compound  space group  functional  result
CrMn<sub>7</sub>O<sub>16</sub>  P2/m, No. 10  r2SCAN+U  elastic constant (C11) 224 GPa; elastic constant (C12) 34.9 GPa; elastic constant (C13) 80.3 GPa; elastic constant (C22) 220 GPa; elastic constant (C23) 77.6 GPa; elastic constant (C33) 179 GPa
C6H4CrErNO6  P212121  r2SCAN+rVV10  field gradient Vzz (N) -8.13 ×10²¹ V/m²; field gradient's asymmetry (N) 0.26; quadrupole coupling size (N) 4.02 MHz; highest NQR line (N) 3.27 MHz; field gradient Vzz (Cr) 3.73 ×10²¹ V/m²; field gradient's asymmetry (Cr) 0.57
Ni<sub>2</sub>HfP<sub>2</sub>  P-3m1, No. 164  r2SCAN  formation energy -0.94 eV/atom
SrAg4As2  P42/mnm  r2SCAN  field gradient Vzz (As) -16.8 ×10²¹ V/m²; field gradient's asymmetry (As) 0.53; quadrupole coupling size (As) 126 MHz; highest NQR line (As) 66.1 MHz
xenotime-type LuAsO<sub>4</sub>  -  r2SCAN shifted to the HSE06 gap  refractive index at 589 nm (across c) 1.81; refractive index at 589 nm (along c) 1.91
Pd8GaSn2  Immm  r2SCAN  states at the Fermi level 0.36 per eV per atom
RuCoSrO<sub>6</sub>  P312, No. 149  r2SCAN+U  net magnetic moment 0.00 μB/atom
CsNO3  P31  r2SCAN  mean Bader basin volume (Cs) 35.1 Å³; mean Bader basin volume (N) 5.4 Å³; mean Bader basin volume (O) 15.8 Å³
BaCuCmSe<sub>3</sub>  Cmcm, No. 63  r2SCAN+rVV10  distance to the next valence band of its spin 0.00 eV
Li9V5Si2O16  P-1  r2SCAN+U  nearest neighbours (Si–O) 1.79 Å; nearest neighbours (V–O) 1.93 Å; nearest neighbours (Li–O) 2.01 Å
C6H10N4O8S2Zn  P-1  HSE06  computed least direct gap 6.22 eV; computed band gap with spin-orbit coupling 6.19 eV
C<sub>16</sub>H<sub>12</sub>N<sub>2</sub>O<sub>5</sub>Pb  C2/c, No. 15  r2SCAN+rVV10  energy above hull 200 meV/atom; cohesive energy 5.25 eV/atom; density 2.27 g/cm³; formation energy with spin-orbit coupling -0.288 eV/atom
Lu2Sc3S6  C2/m  r2SCAN  field gradient Vzz (Lu) 0.91 ×10²¹ V/m²; field gradient's asymmetry (Lu) 0.08; quadrupole coupling size (Lu) 76.4 MHz; highest NQR line (Lu) 16.4 MHz
Mg30NiMnO32  P4/mmm  r2SCAN+U  hole mass (in the ab plane) 23 m_e; hole mass (along c) 2.8 m_e
Cs3InO3  P21/c  r2SCAN+rVV10  volume 24.5 Å³/atom
Bi<sub>2</sub>Ag<sub>9</sub>Ca  R-3m, No. 166  r2SCAN  quadrupole coupling size (Bi) 165 MHz; highest NQR line (Bi) 27.6 MHz